Calculated properties

gaseous TiCl3(OAc), name: (acetato)trichlorotitanium | G0W0@ωB97X-D3(BJ)//ωB97X-D3(BJ) (remark: not checked against measurements) | binding energy of occupied level 13 (counted from the highest, with levels of like energy grouped) 17.2 eV | binding energy of occupied level 14 (counted from the highest, with levels of like energy grouped) 17.5 eV | binding energy of occupied level 15 (counted from the highest, with levels of like energy grouped) 19.5 eV | binding energy of occupied level 16 (counted from the highest, with levels of like energy grouped) 24.7 eV | binding energy of occupied level 17 (counted from the highest, with levels of like energy grouped) 25.1 eV | binding energy of occupied level 18 (counted from the highest, with levels of like energy grouped) 25.3 eV
gaseous CrS3, name: chromium trisulfide | G0W0@ωB97X-D3(BJ)//ωB97X-D3(BJ) (remark: not checked against measurements; spin-contaminated) | binding energy of occupied level 13 (counted from the highest, with levels of like energy grouped) 20.5 eV | binding energy of occupied level 14 (counted from the highest, with levels of like energy grouped) 21.1 eV | binding energy of occupied level 15 (counted from the highest, with levels of like energy grouped) 21.6 eV | binding energy of occupied level 16 (counted from the highest, with levels of like energy grouped) 22.1 eV
gaseous Fe(CO)4(NCMe), name: (acetonitrile)tetracarbonyliron | G0W0@ωB97X-D3(BJ)//ωB97X-D3(BJ) (remark: not checked against measurements) | binding energy of occupied level 13 (counted from the highest, with levels of like energy grouped) 25.8 eV | binding energy of occupied level 14 (counted from the highest, with levels of like energy grouped) 30.0 eV | binding energy of occupied level 15 (counted from the highest, with levels of like energy grouped) 34.0 eV
gaseous PtOBr2, name: dibromooxoplatinum | G0W0@ωB97X-D3(BJ)//ωB97X-D3(BJ) (remark: not checked against measurements; a ground state's spin is unsure) | binding energy of occupied level 13 (counted from the highest, with levels of like energy grouped) 13.3 eV | binding energy of occupied level 14 (counted from the highest, with levels of like energy grouped) 13.3 eV | binding energy of occupied level 15 (counted from the highest, with levels of like energy grouped) 13.7 eV | binding energy of occupied level 16 (counted from the highest, with levels of like energy grouped) 14.2 eV | binding energy of occupied level 17 (counted from the highest, with levels of like energy grouped) 14.5 eV | binding energy of occupied level 18 (counted from the highest, with levels of like energy grouped) 14.9 eV
gaseous IrOF2, name: difluorooxoiridium | G0W0@ωB97X-D3(BJ)//ωB97X-D3(BJ) (remark: not checked against measurements) | binding energy of occupied level 13 (counted from the highest, with levels of like energy grouped) 18.0 eV | binding energy of occupied level 14 (counted from the highest, with levels of like energy grouped) 30.7 eV | binding energy of occupied level 15 (counted from the highest, with levels of like energy grouped) 31.6 eV | binding energy of occupied level 16 (counted from the highest, with levels of like energy grouped) 36.7 eV
gaseous ReO2Cl3, name: trichlorodioxorhenium | G0W0@ωB97X-D3(BJ)//ωB97X-D3(BJ) (remark: not checked against measurements) | binding energy of occupied level 13 (counted from the highest, with levels of like energy grouped) 16.7 eV | binding energy of occupied level 14 (counted from the highest, with levels of like energy grouped) 17.0 eV | binding energy of occupied level 15 (counted from the highest, with levels of like energy grouped) 25.3 eV | binding energy of occupied level 16 (counted from the highest, with levels of like energy grouped) 26.0 eV | binding energy of occupied level 17 (counted from the highest, with levels of like energy grouped) 30.7 eV
gaseous MoCp2(NH2), name: amidobis(cyclopentadienyl)molybdenum | G0W0@ωB97X-D3(BJ)//ωB97X-D3(BJ) (remark: not checked against measurements) | binding energy of occupied level 13 (counted from the highest, with levels of like energy grouped) 13.7 eV | binding energy of occupied level 14 (counted from the highest, with levels of like energy grouped) 13.8 eV | binding energy of occupied level 15 (counted from the highest, with levels of like energy grouped) 14.0 eV | binding energy of occupied level 16 (counted from the highest, with levels of like energy grouped) 14.9 eV | binding energy of occupied level 17 (counted from the highest, with levels of like energy grouped) 17.5 eV | binding energy of occupied level 18 (counted from the highest, with levels of like energy grouped) 17.9 eV
gaseous Si(OMe)3, name: trimethoxosilicon | G0W0@ωB97X-D3(BJ)//ωB97X-D3(BJ) (remark: not checked against measurements) | binding energy of occupied level 13 (counted from the highest, with levels of like energy grouped) 22.6 eV | binding energy of occupied level 14 (counted from the highest, with levels of like energy grouped) 22.9 eV | binding energy of occupied level 15 (counted from the highest, with levels of like energy grouped) 30.9 eV | binding energy of occupied level 16 (counted from the highest, with levels of like energy grouped) 31.7 eV
gaseous MoOClBr, name: bromochlorooxomolybdenum | G0W0@ωB97X-D3(BJ)//ωB97X-D3(BJ) (remark: not checked against measurements) | binding energy of occupied level 13 (counted from the highest, with levels of like energy grouped) 24.1 eV | binding energy of occupied level 14 (counted from the highest, with levels of like energy grouped) 24.9 eV | binding energy of occupied level 15 (counted from the highest, with levels of like energy grouped) 29.1 eV
gaseous CoCl2(OH2), name: aquadichlorocobalt | G0W0@ωB97X-D3(BJ)//ωB97X-D3(BJ) (remark: not checked against measurements) | binding energy of occupied level 13 (counted from the highest, with levels of like energy grouped) 14.8 eV | binding energy of occupied level 14 (counted from the highest, with levels of like energy grouped) 14.8 eV | binding energy of occupied level 15 (counted from the highest, with levels of like energy grouped) 15.1 eV | binding energy of occupied level 16 (counted from the highest, with levels of like energy grouped) 15.2 eV | binding energy of occupied level 17 (counted from the highest, with levels of like energy grouped) 17.5 eV | binding energy of occupied level 18 (counted from the highest, with levels of like energy grouped) 17.9 eV
gaseous Ta(NEt)I3, name: (ethylimido)triiodotantalum | G0W0@ωB97X-D3(BJ)//ωB97X-D3(BJ) (remark: not checked against measurements) | binding energy of occupied level 13 (counted from the highest, with levels of like energy grouped) 20.9 eV | binding energy of occupied level 14 (counted from the highest, with levels of like energy grouped) 23.0 eV | binding energy of occupied level 15 (counted from the highest, with levels of like energy grouped) 26.6 eV
gaseous Co(C2H4)2, name: bis(ethylene)cobalt | G0W0@ωB97X-D3(BJ)//ωB97X-D3(BJ) (remark: not checked against measurements; spin-contaminated) | binding energy of occupied level 13 (counted from the highest, with levels of like energy grouped) 12.8 eV | binding energy of occupied level 14 (counted from the highest, with levels of like energy grouped) 14.4 eV | binding energy of occupied level 15 (counted from the highest, with levels of like energy grouped) 14.7 eV | binding energy of occupied level 16 (counted from the highest, with levels of like energy grouped) 15.8 eV | binding energy of occupied level 17 (counted from the highest, with levels of like energy grouped) 19.2 eV | binding energy of occupied level 18 (counted from the highest, with levels of like energy grouped) 19.4 eV
gaseous PtOF2, name: difluorooxoplatinum | G0W0@ωB97X-D3(BJ)//ωB97X-D3(BJ) (remark: not checked against measurements) | binding energy of occupied level 13 (counted from the highest, with levels of like energy grouped) 16.7 eV | binding energy of occupied level 14 (counted from the highest, with levels of like energy grouped) 17.4 eV | binding energy of occupied level 15 (counted from the highest, with levels of like energy grouped) 17.4 eV | binding energy of occupied level 16 (counted from the highest, with levels of like energy grouped) 18.0 eV | binding energy of occupied level 17 (counted from the highest, with levels of like energy grouped) 18.1 eV | binding energy of occupied level 18 (counted from the highest, with levels of like energy grouped) 30.3 eV
gaseous RhClBr, name: bromochlororhodium | G0W0@ωB97X-D3(BJ)//ωB97X-D3(BJ) (remark: not checked against measurements) | binding energy of occupied level 13 (counted from the highest, with levels of like energy grouped) 24.8 eV
gaseous HfCp2H, name: bis(cyclopentadienyl)hydridohafnium | G0W0@ωB97X-D3(BJ)//ωB97X-D3(BJ) (remark: not checked against measurements) | binding energy of occupied level 13 (counted from the highest, with levels of like energy grouped) 38.7 eV | binding energy of occupied level 14 (counted from the highest, with levels of like energy grouped) 39.2 eV
gaseous Pt(CO)3(SMe2), name: tricarbonyl(dimethyl sulfide)platinum | G0W0@ωB97X-D3(BJ)//ωB97X-D3(BJ) (remark: not checked against measurements) | binding energy of occupied level 13 (counted from the highest, with levels of like energy grouped) 16.0 eV | binding energy of occupied level 14 (counted from the highest, with levels of like energy grouped) 16.5 eV | binding energy of occupied level 15 (counted from the highest, with levels of like energy grouped) 18.7 eV | binding energy of occupied level 16 (counted from the highest, with levels of like energy grouped) 19.0 eV | binding energy of occupied level 17 (counted from the highest, with levels of like energy grouped) 20.4 eV | binding energy of occupied level 18 (counted from the highest, with levels of like energy grouped) 23.5 eV